scalar-relativistic PBE0 gives a single gas-phase pair of neutral Li and Ti atoms (pair energy minus the sum of the isolated-atom energies, lowest state found) (remark: not checked against measurements) an interaction energy (1.3 Å apart) of 5.478 eV, an interaction energy (1.4 Å apart) of 3.848 eV, an interaction energy (1.5 Å apart) of 2.772 eV, an interaction energy (1.6 Å apart) of 1.996 eV, an interaction energy (1.8 Å apart) of 0.875 eV and an interaction energy (2 Å apart) of 0.122 eV.

r²SCAN+rVV10 with HSE06 band edges predicts that cadmium incorporated on the tungsten sublattice in tungstenite (tungsten disulfide) in P63/mmc has a transition level above valence band (0/-1) of 0.40 eV, a transition level below conduction band (0/-1) of 1.18 eV, a transition level above valence band (-1/-2) of 1.09 eV and a transition level below conduction band (-1/-2) of 0.49 eV.